DFT results

Q: What does DFT-r2SCAN give for YScRh2Te2 (space group P-4m2)?
A: The energy of mixing ΔE_mix (reference states: ScRhTe and YRhTe, both in space group F-43m) is 9.689 meV/atom.